Relaxed structures from a DFT study of interstitial H in amorphous In-Sn oxide (In:Sn = 5:1)

They can include metastable forms and reference structures, such as a clean host or a free molecule. Learned potentials proposed many of the starting structures, and made any amorphous part.

A periodic cell (HIn50O95Sn10, charge +1), relaxed in HSE06:
156
Lattice="12.6613 0 0 0 12.6613 0 0 0 12.6613" pbc="T T T"
O 3.835 10.907 0.114
In 10.356 6.022 0.23
In 12.596 8.521 0.156
O 4.049 3.7 0.267
In 4.302 5.775 0.279
In 6.967 8.055 0.533
In 11.432 12.441 0.512
O 10.582 8.226 0.624
O 1.934 8.974 0.565
In 9.173 2.181 0.802
Sn 0.756 4.956 0.817
O 7.873 10.136 0.826
In 1.717 11.222 0.801
O 0.814 0.592 1.012
O 5.006 8.581 1.03
O 12.264 10.602 1.021
O 2.39 6.048 1.153
O 8.489 6.454 1.316
In 7.15 4.734 1.35
O 7.931 0.613 1.483
O 11.722 5.315 1.863
O 10.808 1.162 1.957
O 1.463 3.48 2.021
O 5.488 5.867 2.089
In 3.498 2.975 2.2
O 8.775 3.595 2.233
In 4.408 10.336 2.187
In 6.123 1.048 2.33
O 5.809 3.166 2.379
In 2.092 7.726 2.381
O 0.058 8.18 2.427
O 4.034 1 2.514
In 0.229 1.91 2.516
O 6.141 11.46 2.565
O 2.487 11.066 2.653
Sn 7.825 10.487 2.838
O 7.276 8.501 2.915
In 11.488 9.857 2.913
O 9.662 11.13 2.984
In 8.818 7.067 3.356
O 3.676 8.547 3.384
In 5.486 7.452 3.535
In 10.099 3.765 3.746
O 1.442 6.214 3.741
In 12.05 6.659 3.81
In 10.476 0.26 3.918
O 10.402 8.381 3.936
In 5.607 4.373 4.034
O 12.049 11.534 4.043
In 2.908 12.606 4.016
O 1.464 1.432 4.086
O 7.272 5.746 4.127
O 6.954 0.84 4.244
O 11.533 2.338 4.154
O 10.19 5.723 4.224
O 3.461 3.656 4.252
O 4.403 10.863 4.418
O 4.479 6.013 4.651
O 7.542 10.531 5.039
Sn 2.537 5.374 5.143
O 0.906 9.296 5.212
In 5.896 11.986 5.192
In 3.053 9.491 5.256
O 8.942 3.403 5.488
O 9.359 0.664 5.611
O 6.004 3.114 5.637
O 5.662 8.18 5.641
O 4.219 0.598 5.74
In 0.462 2.228 5.715
O 2.02 11.623 5.681
Sn 7.583 1.855 5.836
O 8.503 7.571 5.845
O 0.927 4.385 5.912
O 12.092 7.019 5.917
Sn 0.122 11.041 5.899
In 8.12 5.401 6.004
O 2.769 7.386 6.124
In 3.935 2.687 6.16
In 10.456 8.223 6.155
Sn 7.24 9.037 6.396
O 12.279 0.251 6.465
O 10.894 10.349 6.514
In 4.766 6.579 6.747
O 3.538 4.811 6.824
O 6.928 0.1 6.896
In 9.073 11.739 6.881
In 0.947 7.988 6.951
O 2.138 1.914 7.138
O 3.624 10.167 7.193
O 6.45 5.363 7.27
In 3.207 12.279 7.313
O 11.94 2.809 7.397
O 9.601 5.27 7.458
In 9.922 3.202 7.614
O 8.683 9.804 7.58
O 7.809 2.693 7.695
In 0.499 4.622 7.946
O 0.472 9.864 7.891
O 4.667 2.459 8.128
O 6.305 9.725 8.112
O 10.762 7.763 8.337
In 0.082 0.789 8.382
Sn 6.189 3.726 8.475
O 1.164 6.767 8.66
O 4.56 7.482 8.678
In 11.165 9.85 8.732
O 8.84 12.613 8.746
O 1.855 12.386 8.811
O 7.741 7.527 8.917
Sn 4.444 9.588 8.862
In 6.713 0.218 9.057
In 2.777 2.468 9.129
Sn 9.402 6.343 9.111
O 4.701 11.919 9.196
O 2.078 4.368 9.299
O 11.696 5 9.396
O 11.748 11.846 9.389
In 3.148 6.068 9.484
O 10.078 2.515 9.58
Sn 7.805 9.516 9.562
O 5.075 4.873 9.739
O 7.923 4.94 9.717
O 0.669 2.15 9.793
In 1.115 10.699 9.849
O 6.529 2.252 9.973
In 12.258 6.957 10.104
O 2.897 9.655 10.117
O 9.666 9.936 10.074
In 6.356 6.483 10.16
In 10.115 0.223 10.356
O 7.124 11.256 10.5
O 12.509 9.049 10.677
O 5.435 9.249 10.666
In 8.407 3.189 10.774
In 11.635 3.343 10.767
O 10.206 6.724 10.862
H 5.898 10.079 10.926
O 3.319 1.655 11.009
In 3.949 12.268 11.18
O 3.557 6.886 11.336
O 7.874 8.499 11.371
O 1.69 11.978 11.49
O 8.703 1.242 11.601
O 11.615 1.155 11.615
In 1.167 1.44 11.728
In 5.316 2.497 11.781
In 3.662 8.884 11.982
In 9.556 9.538 12.132
O 5.633 0.478 12.245
O 0.526 3.507 12.152
O 10.028 3.924 12.167
O 6.255 6.284 12.206
O 12.618 6.423 12.188
O 9.821 11.61 12.166
In 7.593 12.171 12.399
O 7.147 3.363 12.485

A periodic cell (HIn50O95Sn10, charge +1), relaxed in r2SCAN:
156
Lattice="12.6613 0 0 0 12.6613 0 0 0 12.6613" pbc="T T T"
O 3.922 10.935 0.12
O 4.001 3.718 0.234
In 10.353 6.035 0.242
In 12.637 8.513 0.155
In 4.298 5.791 0.303
O 2.014 8.963 0.488
In 7.019 8.038 0.601
In 11.443 12.414 0.557
O 10.605 8.224 0.653
In 9.163 2.148 0.825
O 7.875 10.162 0.813
In 1.776 11.203 0.786
Sn 0.735 4.948 0.861
O 5.031 8.548 1.028
O 12.313 10.578 1.014
O 0.843 0.56 1.056
O 2.373 6.067 1.101
In 7.153 4.75 1.33
O 8.516 6.455 1.357
O 7.976 0.53 1.513
O 11.686 5.271 1.948
O 10.822 1.176 1.976
O 1.463 3.488 2.061
O 5.464 5.837 2.127
In 6.106 1.02 2.242
In 3.497 2.94 2.167
In 4.432 10.314 2.203
O 5.782 3.135 2.322
O 8.752 3.579 2.256
In 2.139 7.74 2.347
O 0.102 8.166 2.397
O 4.008 0.95 2.494
In 0.245 1.897 2.538
O 6.137 11.462 2.6
O 2.482 10.991 2.673
Sn 7.869 10.544 2.822
O 7.305 8.534 2.905
In 11.565 9.858 2.923
O 9.735 11.125 2.975
In 8.847 7.111 3.38
O 3.719 8.53 3.388
In 5.539 7.438 3.562
In 10.164 3.797 3.692
O 1.444 6.195 3.679
In 12.063 6.663 3.838
In 10.511 0.272 3.933
In 5.612 4.355 3.983
O 10.488 8.369 3.952
O 12.118 11.563 4.028
In 2.913 12.569 4.02
O 1.499 1.423 4.107
O 7.247 5.79 4.105
O 6.971 0.866 4.183
O 11.562 2.347 4.174
O 3.454 3.643 4.207
O 10.161 5.734 4.308
O 4.41 10.845 4.455
O 4.463 5.992 4.623
O 7.59 10.552 5.031
Sn 2.514 5.352 5.104
O 0.879 9.271 5.199
In 5.927 12.003 5.154
In 3.054 9.457 5.256
O 8.98 3.414 5.466
O 9.387 0.691 5.605
O 5.993 3.113 5.613
O 4.245 0.596 5.745
In 0.469 2.209 5.726
O 5.653 8.19 5.661
O 2.038 11.599 5.704
Sn 7.606 1.878 5.785
O 8.514 7.594 5.8
O 0.888 4.375 5.866
In 8.202 5.413 5.937
Sn 0.128 11.032 5.908
O 12.105 6.963 5.974
In 3.926 2.678 6.1
O 2.74 7.343 6.078
In 10.474 8.217 6.177
Sn 7.246 9.054 6.42
O 12.254 0.246 6.451
O 10.892 10.351 6.498
In 4.781 6.486 6.669
O 3.517 4.739 6.797
In 9.054 11.718 6.823
O 6.979 0.13 6.851
In 0.96 7.993 6.974
O 2.174 1.9 7.121
O 6.504 5.376 7.205
O 3.494 10.093 7.265
In 3.24 12.254 7.343
O 11.941 2.79 7.413
O 9.583 5.289 7.498
In 9.918 3.202 7.628
O 8.67 9.809 7.601
O 7.809 2.685 7.691
In 0.444 4.659 7.896
O 0.437 9.855 7.925
O 6.231 9.877 8.049
O 4.672 2.556 8.179
In 12.643 0.759 8.391
O 10.729 7.775 8.362
H 4.888 1.632 8.466
O 4.393 7.334 8.53
Sn 6.345 3.878 8.558
O 8.953 0.007 8.692
O 1.163 6.761 8.685
Sn 4.445 9.319 8.787
In 11.056 9.871 8.752
O 1.816 12.422 8.802
O 7.622 7.575 8.897
In 6.874 0.297 9.026
O 4.726 12.609 9.049
Sn 9.279 6.415 9.12
In 2.631 2.357 9.152
O 2.001 4.288 9.273
O 11.699 4.988 9.403
O 11.739 11.804 9.446
In 3.1 5.95 9.492
O 10.077 2.527 9.607
O 5.067 4.92 9.745
O 7.858 4.95 9.729
Sn 7.565 9.531 9.714
O 0.587 2.092 9.831
In 1.125 10.702 9.848
O 6.545 2.331 9.978
In 12.204 6.949 10.092
O 9.514 9.961 10.078
O 3.151 10.006 10.163
In 6.16 6.68 10.273
In 10.121 0.223 10.4
O 5.582 8.838 10.432
O 7.027 11.369 10.481
O 12.523 9.04 10.679
In 8.433 3.22 10.822
In 11.647 3.355 10.788
O 10.165 6.721 10.859
O 3.288 1.658 11.032
In 4.011 12.256 11.104
O 3.662 6.906 11.272
O 7.923 8.406 11.445
O 1.691 11.973 11.492
O 8.67 1.228 11.596
O 11.592 1.17 11.686
In 1.159 1.421 11.78
In 5.301 2.527 11.772
In 3.831 8.935 11.941
In 9.587 9.524 12.127
O 0.542 3.499 12.178
O 10.035 3.937 12.2
O 12.563 6.389 12.217
O 9.841 11.601 12.181
O 5.615 0.53 12.345
O 6.293 6.21 12.298
In 7.562 12.153 12.393
O 7.168 3.315 12.522

A periodic cell (HIn50O95Sn10, charge +1), relaxed in HSE06:
156
Lattice="12.6613 0 0 0 12.6613 0 0 0 12.6613" pbc="T T T"
In 12.64 8.513 0.141
O 3.897 10.935 0.091
In 10.367 6.037 0.237
O 4.039 3.715 0.252
In 4.304 5.787 0.31
O 2.004 8.964 0.498
In 11.443 12.415 0.538
In 7.011 8.035 0.612
O 10.616 8.228 0.602
In 9.164 2.148 0.832
Sn 0.747 4.948 0.83
O 7.879 10.167 0.824
In 1.762 11.201 0.773
O 0.827 0.568 1.038
O 5.036 8.585 1.016
O 12.301 10.585 1.016
O 2.382 6.055 1.119
In 7.162 4.748 1.349
O 8.526 6.447 1.356
O 7.934 0.571 1.496
O 11.719 5.315 1.884
O 10.814 1.144 1.974
O 1.462 3.468 2.02
O 5.484 5.859 2.124
In 3.499 2.958 2.176
In 4.424 10.334 2.183
In 6.118 1.044 2.317
O 8.772 3.574 2.255
O 5.8 3.156 2.351
In 2.123 7.733 2.352
O 0.095 8.184 2.407
O 4.03 0.989 2.53
In 0.247 1.89 2.535
O 2.505 11.049 2.641
O 6.132 11.464 2.576
Sn 7.836 10.518 2.831
O 7.292 8.51 2.897
In 11.524 9.856 2.905
O 9.691 11.115 2.986
In 8.837 7.084 3.381
O 3.704 8.545 3.375
In 5.514 7.447 3.56
In 10.13 3.765 3.735
O 1.433 6.198 3.692
In 12.055 6.674 3.819
In 10.494 0.245 3.926
O 10.452 8.37 3.932
In 5.614 4.363 4.006
O 12.076 11.527 4.048
In 2.918 12.583 4.028
O 1.48 1.415 4.109
O 7.266 5.762 4.12
O 6.974 0.848 4.224
O 11.555 2.337 4.158
O 3.451 3.651 4.208
O 10.187 5.716 4.258
O 4.404 10.863 4.451
O 4.462 5.994 4.616
O 7.526 10.526 4.998
Sn 2.51 5.353 5.102
O 0.92 9.292 5.225
In 5.916 12.001 5.186
In 3.065 9.47 5.26
O 8.966 3.409 5.49
O 9.378 0.663 5.601
O 5.991 3.091 5.604
In 0.461 2.205 5.73
O 5.663 8.168 5.661
O 2.037 11.619 5.707
O 4.243 0.604 5.764
Sn 7.603 1.87 5.817
O 8.514 7.586 5.811
O 0.902 4.371 5.887
O 12.084 7.024 5.935
Sn 0.139 11.031 5.911
In 8.185 5.413 5.961
In 3.929 2.686 6.108
O 2.734 7.337 6.065
In 10.457 8.252 6.172
Sn 7.244 9.055 6.4
O 12.279 0.242 6.462
O 10.919 10.354 6.528
In 4.769 6.482 6.668
O 3.526 4.738 6.768
O 6.981 0.128 6.872
In 9.08 11.733 6.869
In 0.955 7.979 6.961
O 2.182 1.914 7.136
O 6.487 5.362 7.2
O 3.557 10.121 7.248
In 3.238 12.257 7.344
O 11.93 2.787 7.404
O 9.569 5.289 7.51
O 8.675 9.814 7.54
O 7.811 2.704 7.697
In 9.922 3.22 7.654
In 0.475 4.624 7.914
O 0.453 9.834 7.935
O 6.252 9.834 8.06
O 4.681 2.579 8.189
In 0 0.74 8.397
O 10.725 7.769 8.358
H 4.904 1.664 8.472
O 4.345 7.348 8.503
Sn 6.356 3.89 8.576
O 8.934 0.018 8.717
O 1.157 6.75 8.672
Sn 4.452 9.31 8.778
In 11.088 9.849 8.777
O 1.818 12.396 8.796
O 7.637 7.565 8.929
In 6.859 0.286 9.05
Sn 9.287 6.422 9.12
O 4.726 12.607 9.062
In 2.639 2.369 9.159
O 2.045 4.3 9.264
O 11.73 4.967 9.398
O 11.722 11.806 9.434
In 3.101 5.978 9.511
O 10.069 2.538 9.617
O 7.87 4.944 9.729
O 5.085 4.964 9.729
Sn 7.555 9.515 9.73
O 0.594 2.091 9.815
In 1.141 10.684 9.841
O 6.545 2.341 9.985
In 12.213 6.933 10.084
O 9.506 9.916 10.057
O 3.15 9.97 10.145
In 6.187 6.677 10.292
In 10.117 0.229 10.402
O 5.578 8.813 10.419
O 7.052 11.354 10.485
O 12.528 9.035 10.664
In 8.435 3.225 10.836
In 11.641 3.353 10.787
O 10.183 6.681 10.846
O 3.269 1.66 11.033
In 3.996 12.269 11.097
O 3.641 6.905 11.297
O 7.913 8.416 11.466
O 1.675 11.965 11.483
O 8.68 1.235 11.612
O 11.597 1.162 11.669
In 1.151 1.418 11.765
In 5.32 2.513 11.792
In 3.821 8.935 11.94
In 9.57 9.536 12.122
O 0.545 3.505 12.152
O 10.04 3.933 12.2
O 12.603 6.407 12.184
O 9.841 11.601 12.166
O 5.612 0.513 12.273
O 6.284 6.225 12.306
In 7.551 12.161 12.401
O 7.166 3.338 12.524

A periodic cell (HIn50O95Sn10, charge +1), relaxed in r2SCAN:
156
Lattice="12.6613 0 0 0 12.6613 0 0 0 12.6613" pbc="T T T"
O 3.928 10.889 0.101
In 12.622 8.507 0.167
O 4.029 3.686 0.258
In 4.376 5.75 0.255
In 10.379 6.031 0.257
O 1.99 8.95 0.513
In 7.036 8.006 0.602
In 11.505 12.432 0.56
O 10.595 8.224 0.678
In 9.191 2.167 0.827
O 7.861 10.204 0.785
In 1.788 11.199 0.791
Sn 0.765 4.949 0.87
O 0.887 0.578 1.046
O 2.422 6.066 1.007
O 5.043 8.538 1.005
O 12.332 10.578 1.037
In 7.206 4.727 1.414
O 8.545 6.439 1.373
O 7.991 0.559 1.525
O 10.854 1.189 1.96
O 11.72 5.275 1.96
O 1.499 3.5 2.084
O 5.508 5.833 2.091
In 3.521 2.93 2.204
In 4.448 10.295 2.195
In 6.125 0.998 2.302
O 8.787 3.548 2.319
In 2.158 7.683 2.316
O 5.809 3.12 2.368
O 0.123 8.139 2.407
O 4.022 0.933 2.489
In 0.261 1.917 2.537
O 6.142 11.447 2.6
O 2.497 10.982 2.673
Sn 7.886 10.549 2.797
O 7.34 8.526 2.884
O 9.763 11.1 2.922
In 11.618 9.839 2.972
In 8.893 7.106 3.388
O 3.718 8.506 3.358
In 5.544 7.41 3.527
O 1.476 6.112 3.618
In 10.176 3.783 3.774
In 10.492 0.263 3.888
In 12.118 6.631 3.865
In 5.629 4.33 4.031
O 10.54 8.336 3.99
In 2.924 12.571 4.018
O 1.493 1.407 4.106
O 7.297 5.764 4.093
O 12.072 11.553 4.09
O 11.567 2.317 4.19
O 6.916 0.812 4.253
O 3.494 3.576 4.261
O 10.199 5.731 4.354
O 4.401 10.811 4.444
O 4.474 5.96 4.596
O 7.651 10.557 4.992
Sn 2.528 5.306 5.094
O 0.768 9.272 5.173
In 2.964 9.471 5.165
In 5.905 11.932 5.234
O 9.359 0.668 5.55
O 8.985 3.409 5.547
O 6.043 3.1 5.643
O 5.725 8.094 5.583
O 1.971 11.597 5.649
O 4.233 0.522 5.792
Sn 7.621 1.849 5.809
In 0.474 2.168 5.75
O 0.897 4.33 5.847
O 8.566 7.621 5.853
In 8.178 5.422 5.968
O 12.225 6.91 6.03
O 2.726 7.299 5.985
Sn 0.062 11.017 5.971
In 3.985 2.635 6.19
In 10.569 8.108 6.202
Sn 7.246 9.06 6.32
O 12.198 0.218 6.519
O 10.723 10.291 6.574
In 4.749 6.524 6.669
O 3.514 4.758 6.806
In 9.102 11.725 6.835
O 7.01 0.094 6.937
In 1.076 8.068 7.009
O 2.174 1.856 7.144
O 6.477 5.382 7.203
O 3.022 9.853 7.264
O 5.708 10.22 7.251
In 3.117 12.203 7.326
O 11.944 2.789 7.433
O 9.567 5.317 7.521
In 9.923 3.227 7.673
H 6.126 10.975 7.698
O 7.788 2.607 7.765
O 8.227 10.008 7.787
In 0.471 4.679 7.873
O 0.32 9.874 7.89
O 4.735 2.5 8.171
In 12.656 0.787 8.444
O 10.631 7.798 8.381
Sn 6.217 3.86 8.537
O 4.441 7.475 8.511
O 9.217 0.169 8.6
O 1.153 6.816 8.697
Sn 4.258 9.563 8.768
In 11.062 9.865 8.822
O 1.738 12.346 8.795
O 7.558 7.664 8.904
In 7.202 0.662 9.007
In 2.796 2.481 9.117
Sn 9.178 6.447 9.136
O 4.439 11.666 9.102
O 2.024 4.362 9.272
O 11.749 4.986 9.398
In 3.092 6.068 9.434
O 11.781 11.796 9.526
O 10.077 2.628 9.66
O 5.008 4.974 9.717
O 7.799 4.981 9.704
O 0.697 2.137 9.828
Sn 7.603 9.626 9.791
In 1.092 10.67 9.878
O 6.572 2.409 10.06
In 12.163 6.941 10.088
O 9.536 10.042 10.131
In 6.039 6.781 10.204
O 5.634 9.129 10.21
O 2.814 9.495 10.171
O 7.159 11.594 10.332
In 10.179 0.232 10.442
O 12.406 9.032 10.688
In 11.709 3.37 10.791
In 8.454 3.351 10.867
O 10.126 6.681 10.858
O 3.386 1.622 10.978
In 4.047 12.226 11.123
O 3.839 6.922 11.227
O 7.92 8.484 11.463
O 1.755 11.96 11.493
O 8.69 1.271 11.567
O 11.654 1.189 11.677
In 1.236 1.421 11.747
In 5.336 2.499 11.824
In 3.76 8.902 11.959
O 0.586 3.493 12.198
O 10.076 3.943 12.246
O 6.345 6.242 12.223
O 12.557 6.389 12.22
In 9.608 9.57 12.184
O 9.864 11.647 12.227
O 5.634 0.493 12.352
In 7.59 12.203 12.376
O 7.206 3.322 12.583

A periodic cell (HIn50O95Sn10, charge +1), relaxed in HSE06:
156
Lattice="12.6613 0 0 0 12.6613 0 0 0 12.6613" pbc="T T T"
O 3.889 10.891 0.081
In 4.388 5.753 0.238
In 10.388 6.03 0.246
In 12.618 8.504 0.15
O 4.079 3.687 0.281
O 1.967 8.95 0.531
In 7.013 7.997 0.589
O 10.602 8.226 0.633
In 11.503 12.437 0.558
In 9.193 2.163 0.83
Sn 0.78 4.95 0.839
O 7.858 10.225 0.795
In 1.766 11.203 0.787
O 0.866 0.588 1.035
O 2.436 6.054 1.029
O 5.04 8.583 0.99
O 12.316 10.583 1.04
O 8.545 6.42 1.358
O 7.938 0.607 1.505
In 7.215 4.704 1.464
O 11.756 5.319 1.899
O 10.844 1.162 1.971
O 1.5 3.484 2.047
O 5.545 5.882 2.055
In 3.527 2.961 2.22
In 4.439 10.322 2.176
O 8.809 3.53 2.325
In 2.137 7.674 2.328
In 6.137 1.025 2.389
O 5.827 3.152 2.422
O 0.111 8.153 2.417
O 4.047 0.983 2.531
In 0.264 1.916 2.54
O 2.522 11.046 2.645
O 6.136 11.454 2.584
Sn 7.853 10.525 2.802
O 7.327 8.504 2.867
O 9.718 11.094 2.929
In 11.567 9.83 2.95
O 3.698 8.525 3.342
In 8.875 7.075 3.368
In 5.515 7.423 3.511
O 1.465 6.116 3.639
In 10.139 3.743 3.824
In 12.099 6.631 3.829
In 10.481 0.234 3.893
O 10.492 8.33 3.961
In 2.931 12.59 4.029
O 1.476 1.402 4.11
In 5.628 4.335 4.088
O 7.314 5.727 4.104
O 12.025 11.504 4.112
O 11.565 2.311 4.181
O 6.917 0.785 4.306
O 3.488 3.588 4.275
O 10.208 5.708 4.296
O 4.395 10.828 4.447
O 4.469 5.969 4.578
O 7.61 10.535 4.968
Sn 2.522 5.31 5.1
O 0.809 9.284 5.192
In 2.972 9.483 5.172
In 5.894 11.92 5.283
O 9.35 0.636 5.552
O 8.967 3.394 5.576
O 5.741 8.075 5.574
O 1.965 11.615 5.643
O 6.037 3.063 5.65
O 4.228 0.522 5.823
Sn 7.619 1.83 5.849
In 0.471 2.164 5.755
O 0.911 4.329 5.879
O 8.558 7.618 5.867
In 8.171 5.425 5.985
O 12.189 6.955 5.968
O 2.727 7.304 5.986
Sn 0.074 11.007 5.974
In 3.984 2.641 6.216
In 10.547 8.131 6.188
Sn 7.244 9.063 6.301
O 12.22 0.202 6.528
O 10.731 10.286 6.596
In 4.746 6.531 6.664
O 3.529 4.773 6.784
In 9.133 11.728 6.881
O 7.024 0.091 6.972
In 1.046 8.031 6.979
O 2.172 1.884 7.156
O 6.465 5.364 7.185
O 5.728 10.23 7.237
O 3.072 9.898 7.252
In 3.115 12.18 7.324
O 11.93 2.772 7.426
O 9.563 5.312 7.522
In 9.924 3.239 7.701
H 6.177 10.957 7.69
O 7.787 2.606 7.779
O 8.218 10.004 7.772
In 0.507 4.61 7.907
O 0.339 9.854 7.878
O 4.731 2.543 8.19
In 0.003 0.769 8.447
O 10.636 7.783 8.369
O 4.426 7.494 8.496
O 9.231 0.186 8.619
Sn 6.228 3.875 8.555
O 1.154 6.795 8.672
Sn 4.273 9.581 8.767
In 11.101 9.828 8.841
O 1.744 12.339 8.789
O 7.59 7.654 8.927
In 7.225 0.671 9.037
In 2.803 2.47 9.131
Sn 9.188 6.439 9.134
O 4.436 11.663 9.111
O 2.07 4.359 9.275
O 11.784 4.96 9.4
In 3.094 6.085 9.429
O 11.783 11.785 9.517
O 10.064 2.648 9.673
O 5.027 5.027 9.69
O 7.823 4.957 9.683
O 0.689 2.13 9.818
Sn 7.635 9.625 9.785
In 1.106 10.665 9.867
O 6.57 2.416 10.069
In 12.181 6.915 10.077
O 9.564 10.011 10.127
In 6.027 6.825 10.177
O 5.672 9.129 10.155
O 2.838 9.514 10.169
O 7.218 11.589 10.325
In 10.181 0.212 10.454
O 12.439 9.013 10.665
In 11.694 3.362 10.798
O 10.148 6.639 10.839
In 8.451 3.358 10.885
O 3.36 1.618 10.988
In 4.015 12.223 11.11
O 3.793 6.93 11.233
O 7.919 8.52 11.478
O 1.72 11.956 11.493
O 8.698 1.274 11.579
O 11.65 1.178 11.669
In 1.22 1.419 11.736
In 5.351 2.477 11.842
In 3.718 8.898 11.975
O 0.582 3.498 12.178
O 6.314 6.294 12.175
O 12.59 6.403 12.19
In 9.587 9.589 12.198
O 9.866 11.65 12.228
O 5.623 0.466 12.264
O 10.075 3.938 12.253
In 7.571 12.213 12.383
O 7.197 3.35 12.591

A periodic cell (HIn50O95Sn10, charge -1), relaxed in r2SCAN:
156
Lattice="12.6613 0 0 0 12.6613 0 0 0 12.6613" pbc="T T T"
O 3.915 10.902 0.137
O 4.044 3.765 0.182
In 10.327 6.007 0.234
In 12.603 8.499 0.163
In 4.293 5.803 0.299
O 1.975 8.962 0.507
In 11.406 12.442 0.526
H 2.675 1.687 0.554
In 7.019 8.034 0.602
O 10.576 8.184 0.632
In 9.168 2.195 0.805
O 7.918 10.151 0.826
In 1.72 11.195 0.798
Sn 0.709 4.97 0.904
O 5.026 8.541 1.035
O 12.244 10.542 0.992
O 0.676 0.447 1.115
O 2.358 6.088 1.111
In 7.139 4.747 1.305
O 8.496 6.448 1.357
O 8.028 0.55 1.517
O 11.639 5.294 1.95
O 10.785 1.215 1.969
In 3.415 2.806 2.032
O 5.455 5.84 2.108
In 6.143 1.014 2.225
O 5.781 3.119 2.236
O 1.397 3.557 2.174
O 8.752 3.611 2.247
In 4.427 10.316 2.211
In 2.105 7.752 2.368
O 0.065 8.177 2.422
In 0.228 1.892 2.531
O 6.156 11.448 2.577
O 4.101 0.92 2.653
O 2.468 10.986 2.666
Sn 7.872 10.514 2.832
O 7.283 8.512 2.899
In 11.547 9.885 2.943
O 9.725 11.143 2.981
In 8.817 7.083 3.4
O 3.705 8.516 3.385
In 5.519 7.416 3.558
In 10.182 3.803 3.671
O 1.407 6.218 3.704
In 10.485 0.292 3.92
In 5.552 4.324 3.9
In 12.024 6.703 3.871
O 10.423 8.411 3.963
In 2.905 12.552 4.039
O 1.481 1.398 4.095
O 7.22 5.744 4.079
O 12.102 11.586 4.053
O 7.031 0.839 4.172
O 11.554 2.336 4.189
O 3.451 3.595 4.168
O 10.161 5.732 4.299
O 4.413 10.822 4.427
O 4.445 5.972 4.621
O 7.555 10.522 4.996
Sn 2.506 5.301 5.066
In 5.925 12.002 5.112
O 0.899 9.296 5.194
In 3.076 9.435 5.27
O 9.013 3.397 5.448
O 6.049 3.12 5.526
O 9.402 0.667 5.636
O 5.61 8.188 5.639
In 0.485 2.194 5.735
O 2.055 11.603 5.72
O 4.262 0.568 5.753
Sn 7.626 1.861 5.786
O 8.456 7.52 5.757
O 0.86 4.378 5.861
In 8.129 5.345 5.937
Sn 0.15 11.06 5.928
O 12.026 7.048 5.976
In 3.999 2.667 6.107
O 2.723 7.34 6.083
In 10.374 8.285 6.215
Sn 7.224 9.016 6.384
O 12.317 0.273 6.516
O 10.95 10.403 6.52
In 4.733 6.507 6.695
O 6.956 0.1 6.844
O 3.477 4.747 6.779
In 9.065 11.686 6.849
In 0.933 7.995 6.955
O 2.19 1.901 7.128
O 6.454 5.366 7.211
O 3.588 10.115 7.214
O 11.981 2.792 7.448
O 8.791 9.677 7.402
In 3.273 12.261 7.353
O 9.565 5.287 7.48
In 9.947 3.21 7.608
O 7.835 2.701 7.66
In 0.498 4.624 7.924
O 0.458 9.835 7.94
O 4.768 2.498 8.071
O 6.353 9.862 8.055
O 10.714 7.749 8.394
In 0.116 0.795 8.457
Sn 6.261 3.798 8.519
O 4.45 7.455 8.553
O 1.13 6.765 8.671
O 8.874 12.614 8.701
Sn 4.49 9.553 8.848
In 11.103 9.853 8.777
O 1.859 12.338 8.801
O 7.601 7.574 8.935
In 6.741 0.262 8.995
In 2.861 2.482 9.084
Sn 9.231 6.387 9.117
O 4.725 11.92 9.156
O 2.059 4.346 9.296
O 11.739 4.932 9.426
O 11.762 11.815 9.436
In 3.094 6.065 9.454
O 10.114 2.489 9.574
O 5.03 4.915 9.718
O 7.833 4.908 9.693
Sn 7.54 9.523 9.789
O 0.788 2.106 9.896
In 1.13 10.687 9.879
O 6.58 2.258 9.971
O 9.495 9.945 10.026
In 12.165 6.92 10.084
In 6.079 6.687 10.227
O 2.975 9.708 10.158
In 10.126 0.242 10.343
O 5.586 8.929 10.477
O 7.074 11.393 10.528
O 12.441 9.037 10.683
O 3.555 1.636 10.845
In 8.453 3.198 10.762
In 11.703 3.278 10.796
O 10.138 6.661 10.85
In 4.058 12.259 11.2
O 3.689 6.905 11.272
O 7.954 8.411 11.473
O 1.76 11.992 11.51
O 8.716 1.237 11.598
O 11.645 1.168 11.623
In 5.343 2.529 11.765
In 1.35 1.488 11.887
In 3.794 8.914 11.958
In 9.619 9.528 12.109
O 9.85 11.596 12.13
O 0.524 3.508 12.248
O 10.051 3.914 12.176
O 12.556 6.393 12.218
O 6.29 6.236 12.263
In 7.612 12.17 12.409
O 5.654 0.543 12.459
O 7.21 3.332 12.481
